Simulation summary

carbon diselenide (CSe₂) (R-3c)
functional: HSE06+D3(BJ)
calculated VBM–CBM gap: 2.8 eV